DFT results

PBEsol, Reuss's bound at 300 K gives full-Heusler Fe2VAl a bulk modulus in the Reuss approximation at 300 K calculated with the PBEsol functional of 231 GPa.
PBEsol, Reuss's bound at 300 K gives δ′-LiAl3 (space group Pm-3m) a bulk modulus in the Reuss approximation at 300 K calculated with the PBEsol functional of 62 GPa.
PBEsol, Reuss's bound at 300 K predicts that GaAl3 (space group Pm-3m) has a bulk modulus in the Reuss approximation at 300 K calculated with the PBEsol functional of 66 GPa.
PBEsol, Reuss's bound at 300 K predicts that CaCeHg2 (space group Fm-3m, No. 225) has a bulk modulus in the Reuss approximation at 300 K calculated with the PBEsol functional of 51 GPa.